Simulation summary

DFT (r2SCAN) gives Pt2TiSi in Cmcm an elastic constant (C11) of 294 GPa, an elastic constant (C12) of 175 GPa, an elastic constant (C13) of 172 GPa, an elastic constant (C22) of 308 GPa, an elastic constant (C23) of 144 GPa and an elastic constant (C33) of 413 GPa.
DFT (r2SCAN) predicts that Sc2ZrCu4Si4 in Immm has an elastic constant (C44) of 93.9 GPa, an elastic constant (C55) of 80.7 GPa and an elastic constant (C66) of 118 GPa.
DFT (r2SCAN) predicts that hexagonal iron germanide has an elastic constant (C11) of 222 GPa, an elastic constant (C12) of 73.4 GPa, an elastic constant (C13) of 51.7 GPa, an elastic constant (C33) of 251 GPa and an elastic constant (C44) of 46.3 GPa.
DFT (r2SCAN) predicts that BaY2S3 in P-3m1 has an elastic constant (C11) of 130 GPa, an elastic constant (C12) of 37.8 GPa, an elastic constant (C13) of 57.9 GPa, an elastic constant (C33) of 124 GPa, an elastic constant (C44) of 62.8 GPa and an elastic constant (C14) of 23.8 GPa.
DFT (r2SCAN) gives LaPd5Al2 in I4/mmm an elastic constant (C11) of 195 GPa, an elastic constant (C12) of 101 GPa, an elastic constant (C13) of 103 GPa, an elastic constant (C33) of 177 GPa, an elastic constant (C44) of 49.7 GPa and an elastic constant (C66) of 49.8 GPa.
r2SCAN+rVV10 predicts that Bi3Se4Br in C2/m has an elastic constant (C46) of -0.7 GPa.
DFT (r2SCAN) predicts that LaZn3P3 in P63/m has an elastic constant (C11) of 72.5 GPa, an elastic constant (C12) of 39.8 GPa, an elastic constant (C13) of 49.3 GPa, an elastic constant (C33) of 196 GPa and an elastic constant (C44) of 49.9 GPa.
DFT (r2SCAN) gives Co2PdSe4 in Fd-3m an elastic constant (C11) of 132 GPa, an elastic constant (C12) of 95.4 GPa and an elastic constant (C44) of 36.1 GPa.